Simulation summary

* Hf2PdPt3 (P4mm, no. 99): r2SCAN meta-GGA average net Bader charge per Hf atom 1.91 e, average net Bader charge per Pd atom -0.66 e, average net Bader charge per Pt atom -1.05 e
* Cs2FeCl5 (P21/c): r²SCAN+U+rVV10 average net Bader charge per Cs atom 0.88 e, average net Bader charge per Fe atom 1.62 e, average net Bader charge per Cl atom -0.67 e
* La2In2Ge (Cmcm): r2SCAN meta-GGA average net Bader charge per La atom 1.35 e, average net Bader charge per In atom -0.65 e, average net Bader charge per Ge atom -1.40 e
* MnFeAl2 (Pmm2, no. 25): r2SCAN meta-GGA average net Bader charge per Mn atom -0.53 e, average net Bader charge per Fe atom -0.90 e, average net Bader charge per Al atom 0.72 e
* Li4Be3(AsO4)3Cl (P-43n, no. 218): r2SCAN meta-GGA average net Bader charge per Li atom 0.91 e, average net Bader charge per Be atom 1.77 e, average net Bader charge per As atom 2.87 e, average net Bader charge per O atom -1.39 e, average net Bader charge per Cl atom -0.89 e
* Ba2CuZn4Ga3 (P-4m2, no. 115): r2SCAN meta-GGA average net Bader charge per Ba atom 1.22 e, average net Bader charge per Cu atom -0.30 e, average net Bader charge per Zn atom -0.21 e, average net Bader charge per Ga atom -0.43 e
* Tl3VF6 (R-3m): r²SCAN+U average net Bader charge per Tl atom 0.88 e, average net Bader charge per V atom 2.11 e, average net Bader charge per F atom -0.79 e
* RhAsTe (Pca21): r2SCAN meta-GGA average net Bader charge per Rh atom -0.13 e, average net Bader charge per As atom 0.03 e, average net Bader charge per Te atom 0.10 e
* C6H5NO4S (P2_1/c, no. 14): r²SCAN+rVV10 average net Bader charge per C atom 0.28 e, average net Bader charge per H atom 0.23 e, average net Bader charge per O atom -0.88 e, average net Bader charge per N atom 0.26 e, average net Bader charge per S atom 0.44 e
* KBeCl3 (C2/m, no. 12): r²SCAN+rVV10 average net Bader charge per K atom 0.88 e, average net Bader charge per Be atom 1.72 e, average net Bader charge per Cl atom -0.87 e
* Eu3Mn2CmO8 (Amm2): r²SCAN+U average net Bader charge per Eu atom 1.80 e, average net Bader charge per Mn atom 1.76 e, Bader partial charge averaged over Cm sites 2.08 e, average net Bader charge per O atom -1.37 e
* Cu6SnWS8 (P-4m2, no. 115): r2SCAN meta-GGA average net Bader charge per Cu atom 0.57 e, average net Bader charge per Sn atom 1.54 e, average net Bader charge per W atom 1.70 e, average net Bader charge per S atom -0.84 e
* CaAgAu2Zn4 (R-3m): r2SCAN meta-GGA average net Bader charge per Ca atom 1.44 e, average net Bader charge per Ag atom -0.26 e, average net Bader charge per Au atom -1.05 e, average net Bader charge per Zn atom 0.23 e
* RuRh2PtGa4 (R-3m, no. 166): r2SCAN meta-GGA average net Bader charge per Ru atom -0.62 e, average net Bader charge per Rh atom -0.59 e, average net Bader charge per Pt atom -0.95 e, average net Bader charge per Ga atom 0.68 e
* Fe2Pt8In (C2/m, no. 12): r2SCAN meta-GGA average net Bader charge per Fe atom 0.98 e, average net Bader charge per Pt atom -0.38 e, average net Bader charge per In atom 1.08 e
* K6CoS4 (P6_3mc, no. 186): r²SCAN+rVV10 average net Bader charge per K atom 0.78 e, average net Bader charge per Co atom 0.88 e, average net Bader charge per S atom -1.39 e
* KLaSnSe4 (P2_1, no. 4): r²SCAN+rVV10 average net Bader charge per K atom 0.84 e, average net Bader charge per La atom 1.87 e, average net Bader charge per Sn atom 1.22 e, average net Bader charge per Se atom -0.98 e
* Ni7GeSi2 (I4/mmm, no. 139): r2SCAN meta-GGA average net Bader charge per Ni atom -0.20 e, average net Bader charge per Ge atom 0.15 e, average net Bader charge per Si atom 0.62 e
* SrLaFeSnO6 (Pc, no. 7): r²SCAN+U average net Bader charge per Sr atom 1.62 e, average net Bader charge per La atom 2.16 e, average net Bader charge per Fe atom 1.94 e, average net Bader charge per Sn atom 2.53 e, average net Bader charge per O atom -1.37 e
* Ni2NbSb (P63/mmc): r2SCAN meta-GGA average net Bader charge per Ni atom -0.53 e, average net Bader charge per Nb atom 1.23 e, average net Bader charge per Sb atom -0.17 e
* Hf4CuGe4 (C2/m): r2SCAN meta-GGA average net Bader charge per Hf atom 1.40 e, average net Bader charge per Cu atom -0.39 e, average net Bader charge per Ge atom -1.30 e
* TlNiAtO6 (P312, no. 149): r²SCAN+U average net Bader charge per Tl atom 1.75 e, average net Bader charge per Ni atom 1.39 e, average net Bader charge per At atom 3.25 e, average net Bader charge per O atom -1.06 e
* SrPt2Sn2 (P21/m): r2SCAN meta-GGA average net Bader charge per Sr atom 1.45 e, average net Bader charge per Pt atom -1.26 e, average net Bader charge per Sn atom 0.53 e
* C10H8Cu3I3N2S (P-1): r²SCAN+rVV10 average net Bader charge per N atom -1.35 e, average net Bader charge per H atom 0.11 e, average net Bader charge per Cu atom 0.45 e, average net Bader charge per C atom 0.22 e, average net Bader charge per S atom -0.29 e, average net Bader charge per I atom -0.48 e